According to PBE0-D3(BJ)//ωB97X-D3(BJ), gaseous Si(vinyl)F3 (name: trifluoro(vinyl)silane) (remark: not checked against measurements; the ion is at best metastable; a dipole-bound anion wouldn't show in this basis) has an EA_ad of 0.02 eV.